{"formula": "PtSe2", "case": "sheet, on the lattice of PtS2", "xc": "LDA (VWN)", "theoretical smallest direct gap [eV]": 1.268}